RPBE//rev-vdW-DF2 run on the reaction cyclo[C(CHCH2)CHCHCHCH]* → cyclo[C(CHCH2)CCHCHCH]* + H* on Si-terminated IrSi(011) (axes b < a < c) (remark: not checked against measurements) finished: ΔE of reaction with adsorbates at infinite separation = 0.15 eV
rev-vdW-DF2 run on dissociation of adsorbed CH₃C(O)NC into adsorbed CH₂C(O)NC and H on Ru(101̄5) (remark: not checked against measurements) finished: ΔE of reaction with adsorbates at infinite separation = -0.24 eV
r²SCAN+rVV10//rev-vdW-DF2 run on the reaction Si(CH3)3(OH)* → Si(CH3)3* + OH* on Mo(110) (remark: not checked against measurements) finished: ΔE of reaction with adsorbates at infinite separation = -0.88 eV
HSE06-D3(BJ)//r²SCAN+rVV10 run on Si(100)-(2×1), with one H on each dimer atom, etch step (*Si)2(*SiH)SiCl + Cl(g) → Si-Cl-Si, with the radical bridging the two atoms whose bond has parted (Cl• breaking the Si-Si dimer bond), 1.18 nm² cell (remark: not checked against measurements; the product isn't quite the equation's; without the halogen atom's spin-orbit coupling) finished: lowest reaction energy found among the sites, separated reactants to product = -1.88 eV
rev-vdW-DF2 run on dissociation of adsorbed SiHCl₂ into adsorbed SiCl₂ and H on W(110) (remark: not checked against measurements) finished: ΔE of reaction with adsorbates at infinite separation = -0.19 eV
r²SCAN+rVV10 run on amorphous SiO2, reaction Si-O + HF → Si-F + H-O of one molecule with one Si-O bond, at one 1.65 Å bond picked for a low product, with the attacked Si bonded to 4 O, and the leaving O to 2 Si at an angle of 157° to the bond (remark: this method missed its lab check on reaction energies; a learned potential made the glass) finished: product-state energy with the free molecule plus empty glass as the zero of energy (negative = more stable) = -1.20 eV
RPBE//r²SCAN+rVV10 run on otherwise H-terminated Si(001)-(2×1) with rebonded SB steps, reaction BH3(g) → BH2* + H* (dissociative adsorption; BH2 goes to the Ge atom and H to the Si atom) at two neighbouring rebonded atoms at a step's foot (bare Si and bare Ge), periodic surface cell, 4.73 nm² (remark: not checked against measurements) finished: reaction energy with the separated reactants as the zero of energy, to the product = -1.75 eV
optB88-vdW//r²SCAN+rVV10 run on amorphous Al2O3 with 7.2 OH per nm², reaction MoF6 → MoF5* + F* at a full inhibitor layer of butylphosphonic acid (bound by BuPO3H2 + OH* → PC4H10O3* + H2O; 5.4 per nm²), less one molecule per cell,, 1.11 nm² cell (remark: not checked against measurements; one patch of a glass that a learned potential made; the reference layer relaxed to a lower form; the slab has a lower form) finished: energy change of reaction from isolated reactants to adsorbed products = -1.22 eV
rev-vdW-DF2 run on reaction Al(C2H5)(Cp)* → Al(C2H5)* + (Cp)* on Al/Ir-terminated IrAl(110) (remark: this method puts whole depositions too far uphill) finished: ΔE of reaction with adsorbates at infinite separation = 0.18 eV
RPBE//rev-vdW-DF2 run on dissociation of adsorbed CH₂CHC(O)CHCC into adsorbed CHCHC(O)CHCC and H on Rh(211) (remark: not checked against measurements) finished: ΔE of reaction with adsorbates at infinite separation = 0.13 eV
HSE06-D3(BJ)//r²SCAN+rVV10 run on amorphous HfO₂ with 6.7 OH per 100 Å² of surface, reaction O-H* + HfCp2Cl2 → O-Hf(C5H5)Cl2* + CpH (HfCp2Cl2 = dichlorobis(cyclopentadienyl)hafnium), simulation cell cross-section 1.19 nm² (remark: not checked against measurements; one patch of a glass that a learned potential made) finished: energy change of reaction from isolated reactants to adsorbed products = -1.99 eV, ΔEr for non-interacting reactants going to non-interacting products = -1.52 eV, E_des of the gaseous product = 0.47 eV
r²SCAN+rVV10 run on a-SiCN:H with 39 at.% H (modeled as Si₃₆N₂₂C₂₈H₅₄), reaction Si-H + HBr → Si-Br + H2 of one molecule with one Si-H bond, one site selected for low final-state energy, d(Si–H) = 1.49 Å, attacked Si with 1 H and 3 N neighbors, leaving H with 1 Si (remark: this method missed its lab check on reaction energies; the glass is a bond-switching model) finished: energy change on reaction (starting from the free gas and the empty glass, by-product lost to the gas phase, negative if energetically favoured) = -1.20 eV
rev-vdW-DF2//r²SCAN+rVV10 run on amorphous Si3N4 with 4.3 NH2 and 4.3 NH per nm², reaction N-H* + HfCl4 → N-HfCl3* + HCl at a full inhibitor layer of benzotriazole (bound by benzotriazole + NH2* → C6H4N3* + NH3; 3.4 per nm²), less one molecule per cell,, 1.16 nm² cell (remark: not checked against measurements; its edge-sharing tetrahedra may be unusually reactive; one patch of a glass that a learned potential made; the slab has a lower form) finished: ΔEr for non-interacting reactants going to non-interacting products = 0.48 eV
optB88-vdW//rev-vdW-DF2 run on CH₃CH(O)CH₂NCH* -> CH₃CH(O)CH₂NC* + H* on δ-Ni₂Si(100) with Ni termination, in the b < a < c setting (remark: not checked against measurements) finished: ΔE of reaction with adsorbates at infinite separation = 0.34 eV
RPBE//rev-vdW-DF2 run on decomposition of surface-bound CF into carbon and F adatoms on Ir(211) (remark: not checked against measurements) finished: ΔE of reaction with adsorbates at infinite separation = -0.08 eV
rev-vdW-DF2 run on the reaction SiH3OCH(CH2N(CH3)2)(CH3)* → dmap* + SiH3* on Ni/Si-terminated NiSi(010) (axes b < a < c), dmap: 1-dimethylamino-2-propoxide (remark: not checked against measurements; a pose with a barely broken bond is lower) finished: ΔE of reaction with adsorbates at infinite separation = -0.75 eV
r²SCAN+rVV10 run on Zn₂SiO₄ with an amorphous structure, reaction Si-O + H2O → Si-OH + H-O of one molecule with one Si-O bond, averaged over 3 representative bonds (remark: this method missed its lab check on reaction energies; a learned potential made the glass; the search is unsure in glasses with a metal; at some sites the attacked bond doesn't fully break; at some sites it includes a lasting rearrangement of the glass) finished: product-state energy with the free molecule plus empty glass as the zero of energy (negative = more stable) = 0.38 eV
optB88-vdW//rev-vdW-DF2 run on formation of adsorbed 1,3-cyclohexadiene and H* from cyclo[CH₂CH₂CH₂CHCHCH]* on Cu(111), chd: 1,3-cyclohexadiene (remark: not checked against measurements) finished: ΔE of reaction with adsorbates at infinite separation = 0.29 eV
RPBE//rev-vdW-DF2 run on reaction CN* → C* + N* on Al-terminated γ-TiAl(110) (remark: not checked against measurements) finished: ΔE of reaction with adsorbates at infinite separation = -1.24 eV
ωB97M-V//r²SCAN+rVV10 run on GaN(0001), with three Cl for every four top Ga atoms, etch step *GaCl2 + *N + HF(g) + HF(g) → *GaCl2-F + *N-H + HF(g) (HF splitting its H-F bond over GaCl2 and N, with a second HF as the proton's relay), 1.05 nm^2 surface supercell (remark: not checked against measurements; other bonds change too; the polar slab has an unscreened field; the product isn't quite the equation's) finished: energy change of reaction, separated reactants to products after desorption = 0.70 eV, ΔE from separated reactants to adsorbed products, prior to desorption = 0.64 eV
r²SCAN+rVV10//rev-vdW-DF2 run on SiCl₂OCH(CH₃)₂* dissociation to CH₃CH(CH₃)O* + SiCl₂* on Si-terminated TiSi₂ (C54) (111) (remark: not checked against measurements) finished: ΔE of reaction with adsorbates at infinite separation = 0.45 eV
optB88-vdW//rev-vdW-DF2 run on SiCl₄* dissociation to SiCl₃* + Cl* on Si-terminated RhSi(011), a MnP-type structure indexed with b < a < c (remark: not checked against measurements) finished: ΔE of reaction with adsorbates at infinite separation = -1.32 eV
optB88-vdW//rev-vdW-DF2 run on reaction Mo(N(CH3)2)2N* + H* → Mo(N(CH3)2)N* + HN(CH3)2* on Mo/N-terminated β-Mo2N(001) (remark: this method puts whole depositions too far uphill) finished: ΔE of reaction with adsorbates at infinite separation = 0.71 eV